With HSE06, of the electrons alone, at long wavelengths, we obtain for rhombohedral B2 Na1 O6 Ta1 [R-3] a double refraction of 0.238 and a RI of 1.760. Calculations on monoclinic F2 O1 Ti1 [Cc] with r2SCAN, of the electrons alone yield a double refraction of 0.397 and a RI of 1.817. Calculations on BiMgO(BO3) [Pnma] with HSE06, of the electrons alone, at long wavelengths yield a double refraction of 0.009 and a RI of 2.013. With HSE06, of the electrons alone, at long wavelengths, we obtain for rhombohedral Bi2 Li1 O6 Sb1 [R3] a double refraction of 0.035 and a RI of 2.130. Calculations on monoclinic C1 Hg2 N1 S1 [Cm] with r2SCAN, of the electrons alone yield a double refraction of 1.988 and a RI of 2.999. With r2SCAN, of the electrons alone, at long wavelengths, we obtain for tetragonal Cd1 Na2 Sn1 Te4 [I-42m] a double refraction of 0.504 and a RI of 2.925. With r2SCAN, of the electrons alone, at long wavelengths, we obtain for KIO2F2 [Pca21] a double refraction of 0.092 and a RI of 1.653. In experiments on it, the refractive index is 1.597 (at 1064 nm, greatest principal value). With r2SCAN, of the electrons alone, at long wavelengths, we obtain for orthorhombic Cl1 I1 Sb2 Se2 [Pmn2_1] a double refraction of 0.725 and a RI of 2.907.